compound; symmetry; case; theory; theoretical electronic band gap [eV]
MoPtPd; -; (110)-oriented slab, ~11 Å thick, indexed on the ordered crystal's axes, outermost Pd replaced by Ag; PBEsol; 0.00
HgP2(001) surface; P43212; 14.7 Å thick film; HISS; 2.22
Ti2CoAl(11-20) surface; R3m; 8.5 Å thick film; LDA; 0.00
Cu2GeSe2Te(100) surface; Imm2; 4.0 Å thick film; HSE06; 1.34
Ca2Pd6Ge3; P-62m; -; r²SCAN+SOC; 0.00
Ti2NbIn; P4/mmm; (110) surface, 9.4 Å film; HSE06; 0.00
CdSnZn2Te4; C2/m; -; HSE06; 0.00
CsScGeBr6(11-20) surface; P312; 14.0 Å thick film; PBEsol; 2.72
Mo5B2P; I4/mcm; -; HSE06; 0.00
Ti2CrZn; P4/mmm; -; r²SCAN+rVV10; 0.00
RuBiPb; Fdd2; -; HSE06; 0.00
Ti3IrRh2(101) surface; P4/mmm; 8.4 Å thick film; HSE06; 0.00